When the reaction N-H* + Si2H6 → N-SiH3* + SiH4 on amorphous Si3N4 with 4.3 NH2 and 4.3 NH per nm² (1.16 nm² cell) is calculated with HSE06-D3(BJ)//r2SCAN+rVV10 (remark: not checked against measurements; its edge-sharing tetrahedra may be unusually reactive; one patch of a glass that a learned potential made; the slab has a lower form), the reaction energy to the adsorbed products, relative to the separated reactants is -1.04 eV, the ΔE, separated reactants → separated products is -0.74 eV and the desorption energy of the gaseous by-product is 0.30 eV.

We ran B2GP-PLYP-D3(BJ)//ωB97X-D3(BJ) on gaseous Si2H4 (name: disilene) (remark: not checked against measurements) and found that its VDE (anion) is 1.62 eV.

We ran PBEsol on r2SCAN+rVV10 geometries on an unsupported 6-cation-layer (001) slab cleaved from ferroelectric o-Hf0.5Zr0.5O2 (Pca21) (polar axis c, Hf and Zr in alternate planes, with 1 × (O replaced by NH) on each face per 26 Å² cell, faces named by its polarization as cut) (remark: not checked against measurements; the film left that phase as it relaxed, and what it became depends on the search; sensitive to the arrangement of H) and found that its ΔE_vac (P+ surface minus P− surface) is 0.30 eV.

When an isolated Rh⁰–Hg⁰ atom pair (lowest electronic state obtained, classical binary collision, repulsive part of the potential only, rhodium on mercury at rest, incident energy in the lab frame) is calculated with scalar-relativistic r2SCAN (remark: not checked against measurements), the nuclear stopping cross section at 151 eV is 375 eV Å², the nuclear stopping cross section at 454 eV is 732 eV Å², the nuclear stopping cross section at 1513 eV is 1420 eV Å² and the nuclear stopping cross section at 4539 eV is 2400 eV Å².

When a Fe interstitial in α-quartz SiO2 (charge +1, spin 3/2, about C2 symmetry, nucleus: O with 2 Si at 1.64 to 1.65 Å and 1 Fe at 2.11 Å, 2.11 Å from the atom with the most spin, mean of 2 alike) is calculated with r2SCAN on HSE06 geometries, the e²qQ/h for ¹⁷O is -4.67 MHz and the spin density integrated over the atom's Voronoi cell is 0.027 electrons.

When the gas-phase DI channel e⁻ + CHF2I → 2e⁻ + CHFI⁺ + F is calculated with ωB97M-V//ωB97X-D3(BJ), the thermochemical threshold at 0 K is 13.06 eV.

We ran DD-r2SCAN on an Ir atom occupying a Hf lattice site in monoclinic HfO2 (space group P2_1/c, No. 14) (most stable geometry for each charge state) (remark: not checked against measurements) and found that its lowest principal value of the elastic dipole tensor for q = -1, E_F = E_VBM (positive = expansive) is -6.8 eV, its intermediate principal value of the elastic dipole tensor (positive = expansive) for charge state -1, Fermi level at the VBM is 2.0 eV and its largest eigenvalue of the defect force-dipole tensor at charge -1, with the Fermi level at the valence band edge (positive when the defect expands the lattice) is 7.3 eV.

We ran CCSD(T)//PBE0-D3(BJ) on the gas-phase reaction BH2(nPr) → BH + C3H8 (remark: not checked against measurements) and found that its enthalpy of reaction at 298 K is 333.4 kJ/mol.

We ran rev-vdW-DF2//r2SCAN+rVV10 on initially bare a-InGaZnO4 after replacement of 7.7 O/nm² with Cl (2 Cl per O replaced) (1.16 nm² surface cell) (remark: a rebuilt layer, which a real surface needn't reach; one patch of a glass that a learned potential made) and found that its ΔE_vac vs. the unmodified surface (referenced to the potential deep in the slab) is 1.33 eV.

We ran CCSD(T)//ωB97X-D3(BJ) on the gas-phase dissociative electron attachment e⁻ + ZnMe(NMe2) → Zn(NMe2)⁻ + CH3 (remark: not checked against measurements) and found that its thermochemical threshold at 0 K is 1.91 eV.

When SiCl4* on Cu(111) is calculated with RPBE//rev-vdW-DF2 (remark: the same calculation in rev-vdW-DF2 missed its lab check), the E_ad (negative = bound) is 0.32 eV and the E_f [HCl(g)/SiH4(g)/H2(g) reference] is -2.43 eV.

We ran HSE06 on wurtzite-type Zn0.67Mg0.33O containing Y at 4.17% of cation sites and charge-balancing cation vacancies at 2.08% of cation sites (fully relaxed, single Zn29Mg16Y2O48 SQS) (remark: the same calculation in r2SCAN+rVV10 missed its lab check) and found that its electronic dielectric constant in the basal plane is 3.31 and its electronic dielectric constant along [0001] is 3.37.

We ran harmonic transition-state theory on optB88-vdW//rev-vdW-DF2 on Ti(CH2)(CH3)(ads) → Ti(CH3)(ads) + CH2(ads) on C49-TiSi2(021) (Si termination, a < c < b) (remark: the same calculation in rev-vdW-DF2 missed its lab check on barriers) and found that its log10 k_fwd (s⁻¹) at 200 °C is 3.9, its log10 k_fwd (s⁻¹) at 300 °C is 5.5, its log10 k_fwd (s⁻¹) at 400 °C is 6.6 and its log10 k_b (s⁻¹ per site, unit coverages) at 300 °C is 7.0.

We ran ωB97M-V//ωB97X-D3(BJ) on gas-phase negative ion formation via e⁻ + SiHI → SiI⁻ + H (remark: not checked against measurements) and found that its thermochemical threshold at 0 K is 1.67 eV.

When heavily cerium-doped β-Ga2O3 (C2/m) with dopants occupying 4.17% of the gallium sites (1.6×10²¹ atoms/cm³) (charge-neutral periodic doping, site bonded to 6 oxygen atoms, cell fixed to the undoped r2SCAN lattice, dopant site symmetry m, no spin-orbit interaction) is calculated with r2SCAN (remark: not checked against measurements; one dopant per cell can't show mixed charge states; dopant states pin the Fermi level, so the carrier count is an estimate), the n/N_D is 0.20.

When the reaction Ir(CH2CHCH2)(CO)* → Ir(CH2CHCH2)* + CO* on Ir(211) is calculated with rev-vdW-DF2 (remark: this method puts whole depositions too far uphill), the reaction energy at infinite separation of the adsorbed species is -0.23 eV.

When LuPd2Si2 (space group I4/mmm) is calculated with PBEsol, the a is 4.0428 angstrom and the c-axis lattice parameter is 9.9268 angstrom.

We ran B2GP-PLYP-D3(BJ)//ωB97X-D3(BJ) on the gas-phase DEA channel SnCl4(OH2) + e⁻ → SnCl3(OH2)⁻ (as loosely bound fragments) + Cl (remark: not checked against measurements) and found that its thermochemical threshold at 0 K is -0.78 eV.

We ran RPBE on the Σ37 (610)[001] symmetric tilt grain boundary in rock-salt TiN (remark: not checked against measurements; the work of separation may be too high; may not be converged) and found that its work of separation per unit area is 0.89 J/m^2.

We ran PBEsol on w-BeO:Zn with Zn at 4.17% of cation sites (zero pressure, one Be46Zn2O48 SQS, single-domain state) (remark: not checked against measurements) and found that its piezoelectric coefficient d33 is 1.2 pm/V, its piezoelectric coefficient d31 is -0.7 pm/V, its piezoelectric coefficient d15 is -0.8 pm/V and its clamped-film piezoelectric coefficient d33,f along c is 0.91 pm/V.

We ran HSE06 on a Cu interstitial in cubic Y2O3 (remark: the guest may have taken a host atom's site; this charge state isn't settled) and found that its nearest-neighbor Cu-O distance (charge state -2) is 2.06 angstrom.

When the reaction Al(CH3CH(CH2)CH3)2* + TiCpCl3* → Al(CH3CH(CH2)CH3)2Cl* + TiCpCl2* on Al-terminated Al3Ti(110) is calculated with RPBE//rev-vdW-DF2 (remark: this method puts whole depositions too far uphill), the reaction energy at infinite separation of the adsorbed species is -0.25 eV.

When H_i near the o-Hf0.5Zr0.5O2(100)/a-SiO2 interface (4.0 Å into the orthorhombic Hf0.5Zr0.5O2 from interface 2, bonded to 1 O at charge +1, bonded to 2 Hf + 1 Zr at charge -1) is calculated with HSE06 (remark: one site in one model; a metastable level; the H stays a proton, with its electrons on the stack's own atoms; this method missed its lab check), the trap energy above the o-Hf0.5Zr0.5O2 valence band maximum, +1/0 transition is 4.96 eV, the transition level below conduction band of orthorhombic Hf0.5Zr0.5O2 (+1/0) is 0.61 eV, the (+1/0) charge transition level above the VBM of amorphous SiO2 is 5.35 eV, the energy from the +1/0 transition level up to the amorphous SiO2 CBM is 2.12 eV, the trap energy above the o-Hf0.5Zr0.5O2 valence band maximum, 0/-1 transition is 2.95 eV and the transition level below conduction band of orthorhombic Hf0.5Zr0.5O2 (0/-1) is 2.62 eV.

When Cu migration by the interstitial mechanism in Ti2AlC (space group P63/mmc) is calculated with optB86b-vdW on r2SCAN geometries (remark: not checked against measurements), the migration energy in the (001) plane is 0.60 eV, the upper bound on the migration barrier for three-dimensional diffusion is 6.54 eV and the formation energy of the highest transition state for Cu migration, referenced to bulk Cu is 0.89 eV.

When polar orthorhombic (Pca21) ZrO2 with Y on 3.12% of the cation sites, Sc on 3.12% of the cation sites and compensating vacancies on 1.56% of the O sites (stress-free, one quasi-random Zr30YScO63 cell) is calculated with r2SCAN+rVV10 (remark: not checked against measurements), the theoretical band gap E_g (counting any defect levels) is 3.80 eV.

We ran HISS on a Si dangling bond backed by two C and one N near the nitrided SiO2/4H-SiC(11-20) interface (0.6 Å into the 4H-SiC from interface 2, total charge +1, reaction: Si-H → bare Si + H in a nearby bond) (remark: one path at one site in one model; the bonds that change differ from those named; an end point may not be fully relaxed; the same calculation in HSE06 missed its lab check) and found that its energy of the transition state relative to the final state is 0.33 eV.

When the aqueous cleavage of the Si-O bond of Si(CH3)3-OSi(CH3)2(OSi(CH3)3) by OH⁻ (3 added explicit waters, c(etchant) = 1 mol/L, along the associative path) is calculated with LC-ωPBE-D3(BJ)/SMD//B3LYP-D4 (remark: this method missed its lab check; the change with temperature is unreliable), the log10 k (Eyring, per bond, k in s⁻¹, 80 °C, 1 M etchant) is -3.2.

When the gas-phase reaction NbBr5 + H2O → NbBr4(OH) + HBr is calculated with CCSD(T)//PBE0-D3(BJ) (remark: not checked against measurements; the barrier from the reactants' complex may be much higher), the one-step enthalpic barrier at 298 K, measured from the isolated reactants is 20.2 kJ/mol.

When the gas-phase reaction GaMe2(NEtMe) → GaHMe2 + MeN=CHMe is calculated with transition-state theory on ωB97M(2)//PBE0-D3(BJ) (remark: not checked against measurements), the common logarithm of the unimolecular rate coefficient in the high-pressure limit (s⁻¹), 200 °C is -4.5, the common logarithm of the unimolecular rate coefficient in the high-pressure limit (s⁻¹), 300 °C is -1.4 and the common logarithm of the unimolecular rate coefficient in the high-pressure limit (s⁻¹), 400 °C is 0.8.

We ran HSE06-D3(BJ)//r2SCAN+rVV10 with a ωB97M-V cluster correction on the reaction H* + H* → H2(g) (recombinative desorption) at two bonded surface atoms (Si-H and Si-H) on Si(110) surface with H termination (1.25 nm² surface cell) (remark: not checked against measurements) and found that its reaction energy ΔE_r to the isolated products is 2.32 eV, its reaction energy to the adsorbed products, before desorption is 2.23 eV and its desorption energy of the gaseous product is 0.08 eV.

We ran transition-state theory on HSE06-D3(BJ)//r2SCAN+rVV10 on HfCl4 adsorbed on a full inhibitor layer of butylphosphonic acid (bound by BuPO3H2 + OH* → PC4H10O3* + H2O; 5.6 per nm²), less one molecule per cell, on Cu2O(100) slab with 5.6 bridge-bonded OH per nm² (native Cu oxide model) (supercell area 1.43 nm², p_gas = 10 Pa) (remark: not checked against measurements; the adsorbed precursor has a lower state, perhaps behind a barrier; the reference layer relaxed to a lower form; with estimated vibrations) and found that its log10 θ_mol,eq (fractional, non-reactive) at 250 °C is -7.7.

We ran optB88-vdW//rev-vdW-DF2 on adsorbed Ta(HCl)(NH) on ε-TaN(10-11) (N termination) (remark: the same calculation in rev-vdW-DF2 missed its lab check; some starts fell apart, so it may be short-lived) and found that its reaction energy to form it from solid tantalum and gaseous HCl, NH3 and H2 is -0.99 eV.